Q: What does ωB97X-D3(BJ) give for the gas-phase protolysis WOCl3F + HF → WOCl2F2 + HCl?
A: The length of the newly formed H–Cl bond in the second product is 1.28 Å and the Mayer bond order of the new H-Cl bond in the second product is 0.99.

Task: estimate the ωB97X-D3(BJ) result for the transition state of the gas-phase protolysis GeCl2(NH2)2 + NH3 → GeCl(NH2)3 + HCl (singlet path).
Answer: distance between the H and Cl atoms of the bond being made 1.47 Å and Mayer bond order of the incipient H···Cl bond 0.67

Task: estimate the ωB97X-D3(BJ) result for the transition state of the gas-phase protolysis WOCl4 + CH3CH(CH3)OH → WO(CH3CH(CH3)O)Cl3 + HCl (singlet path).
Answer: distance between the H and Cl atoms of the bond being made 1.50 Å and Mayer bond order of the incipient H···Cl bond 0.59

Task: estimate the ωB97X-D3(BJ) result for the TS of the protolysis VOCl3(g) + CH3OH(g) → VO(CH3O)Cl2(g) + HCl(g) (via the spin-singlet route).
Answer: distance between the H and Cl atoms of the bond being made 1.43 Å and Mayer bond order of the incipient H···Cl bond 0.66